Calculated properties

Calculations on O_i at the Ga-terminated core of the 90° Shockley partial in GaSb (gallium(III) antimonide) (F-43m, #216) (Burgers vector 1/6⟨112⟩, line along ⟨110⟩, glide plane (111), core structure: glide set, with the double-period reconstruction, one defect per 17.3 Å of line) with r2SCAN meta-GGA yield a distance between O and its closest neighboring atom at the core, charge 0 of 1.78 Å, a net atomic charge of O at the dislocation core from Löwdin population analysis, charge state 0 of -0.76 e, a lowest-energy site to core center distance (q = 0) of 1.8 Å and an excess Voronoi volume of its most stable site in the clean dislocation core, for charge state 0 of -0.5 %.